Simulation summary

compound & symmetry & case & functional & remark & result \\
\hline
H-decorated V_O near the interface between amorphous Al₂O₃ and the (2̄01) face of β-Ga₂O₃ & - & within non-crystalline Al₂O₃, 0.7 Å from interface no. 2 & HSE06 & one site in one model; a lower structure may be missing; the passivant doesn't stay bonded at the defect; its depth differs with its charge; not checked against measurements & passivation reaction energy (negative if exothermic) exchanging atoms with H2 molecules (Fermi level at mid-gap of β-Ga2O3) -2.06 eV \\
zinc-blende GaAs & F-43m & Ga on As's site next to N on As's site, charge -1, spin 1/2, about C1 symmetry, nucleus: As with 4 Ga at 2.46 to 2.51 Å, 3.88 Å from the atom with the most spin & r²SCAN on HSE06 geometries & - & C_Q(⁷⁵As) 28.2 MHz; ∫(ρ↑ − ρ↓) dV over the atom's Voronoi cell 0.059 electrons \\
the reaction SiHBr* → SiBr* + H* on Si-terminated ZrSi2(021) (axes c < a < b) & - & - & rev-vdW-DF2 & not checked against measurements & reaction energy at infinite separation of the adsorbed species -0.63 eV \\
amorphous SiO₂ slab bearing 4.1 OH per square nanometer of surface & - & band of the C-C stretch of CH bonded to two C and Ru (the lower in wavenumber of 2 such; one mode per cell) at the reacting site before the step O-H* + O-Ru(C5H5)* → (O)2Ru* + CpH (earlier: RuCp2 binds at O-H and loses Cp as CpH), A_cell = 1.5 nm² & rev-vdW-DF2 & such values missed their lab check in r2SCAN+rVV10; one small patch, and a learned potential made the glass & harm. freq. 1095 cm^-1 \\